{"compound": "Rh2Pt4In7Sn", "space_group": "Pm", "system": "+1.6% uniaxial strain along [100], other dimensions held", "method": "PET-MAD-S 1.6 (machine-learned potential)", "E_strain [meV/atom]": 2.233, "uniaxial stress (tension positive) [GPa]": 2.116}
{"compound": "MoWY2Ge2C", "space_group": "#8", "system": "under uniaxial strain of -3% in the [001] direction", "method": "DFT-r2SCAN", "E_strain [meV/atom]": 8.468, "uniaxial stress (tension positive) [GPa]": -4.901}
{"compound": "delafossite CuInO2", "space_group": "R-3m", "system": "-1.5% uniaxial strain along [1-100], other dimensions held", "method": "DFT-PBEsol", "E_strain [meV/atom]": 1.984, "uniaxial stress (tension positive) [GPa]": -2.732}
{"compound": "Cu8Pd", "space_group": "#139", "system": "under uniaxial strain of +1.2% in the [001] direction", "method": "PET-OMAD-S (machine-learned potential)", "E_strain [meV/atom]": 0.415, "uniaxial stress (tension positive) [GPa]": 0.970}